Computed values

* AsNb3P2 (C2): DFT-PBEsol E_form -0.95 eV per atom
* Al5InN2P4 (Pm): DFT-r2SCAN E_form -0.71 eV per atom
* OPaS (F-43m): MACE-MPA-0 (machine-learned potential) E_form -2.22 eV per atom
* Ga4PN3 (P-43m): DFT-PBEsol E_form -0.36 eV per atom
* MoReS4 (Pmma), sheet, 1 layer: DFT (LDA) (remark: doubtful: it includes the strain energy of another functional's geometry) E_form -0.74 eV per atom
* ordered Sn0.75Ge0.25Se (R3m): PET-OMat-S (machine-learned potential) E_form -0.38 eV per atom
* calcium cadmium bismuth oxide CaCdBi4O12 (Pm): DFT-PBEsol E_form -1.07 eV per atom
* Cs2AgCuO2 (C2/m): MACE-MPA-0 (machine-learned potential) E_form -0.96 eV per atom